hydroxylated α-Al2O3 (0001) facet with bridge-bonded OH at a surface concentration of 15.3/nm², Br atom (bonded to Al; accepting an H bond from O; one of 3 alike) of intact adsorbed AlBr3, areal coverage of 0.73 per square nanometer by r2SCAN+rVV10 → r(Br-Al) 2.46 angstrom, H···A hydrogen-bond length (accepted from O) 2.27 angstrom, vertical position with respect to the top non-H surface atom prior to adsorption 2.7 angstrom